Calculated properties

crystal	space group	method	film extinction coefficient at 248 nm	index of refraction of the film at 248 nm
TiTe5	Cmcm	r2SCAN+D4, with independent particles	1.85	1.34
cubic perovskite TiBaO3	-	r2SCAN with the gap of HSE06, with independent particles	1.03	2.93
Bi2Y3Ca3Te4	P-3m1	r2SCAN, with independent particles	1.96	2.43
ZnHg2Te3	Imm2	r2SCAN with the gap of HSE06, with independent particles	1.75	2.54
MgSrPF	P4/nmm	r2SCAN with the gap of HSE06, with independent particles	1.99	2.87
Cu2SiSe3	Cc	r2SCAN with the gap of HSE06, with independent particles	1.56	2.41
zircon VScO4	-	r2SCAN+U with the gap of HSE06, with independent particles	0.25	3.08
PdCuO3	P-1	r2SCAN+U with the gap of HSE06, with independent particles	2.39	2.45
Ga4OSe4	Cm	r2SCAN with the gap of HSE06, with independent particles	1.46	3.09
BiAgOS	P4/nmm	r2SCAN+rVV10 with the gap of HSE06, with independent particles	1.77	3.28
Ta4C3Se2	P-3m1	r2SCAN+D4, with independent particles	1.91	2.67
Hf2AgLaN4	P-3m1	r2SCAN with the gap of HSE06, with independent particles	1.49	2.72
Pd3Cu2O8	Pmn2_1	r2SCAN+U with the gap of HSE06, with independent particles	2.11	2.75
Mg2GeTe4	Pnma	r2SCAN with the gap of HSE06, with independent particles	1.97	2.78
Ru3MgB4	P6_3/m	r2SCAN, with independent particles	2.50	2.17
hexagonal Ge2Sb2Te5	-	r2SCAN+D4, with independent particles	1.99	1.12
SnBr2	P-3m1	r2SCAN with the gap of HSE06, with independent particles	1.53	3.18
Ti2Bi2O7	I-42d	r2SCAN with the gap of HSE06, with independent particles	1.64	3.07
Y3NaSe4	Pm-3m	r2SCAN, with independent particles	1.46	2.63
CrVB8	P2/m	r2SCAN+rVV10, with independent particles	2.17	2.56
CsGaTe2	I4/mcm	r2SCAN+rVV10 with the gap of HSE06, with independent particles	1.42	3.00
TaInO3	Fd-3m	r2SCAN, with independent particles	1.28	2.57
Hg3Ho	P6_3/mmc	r2SCAN, with independent particles	2.11	1.25
Bi2Y3Ca3Se4	P-3m1	r2SCAN, with independent particles	1.63	2.44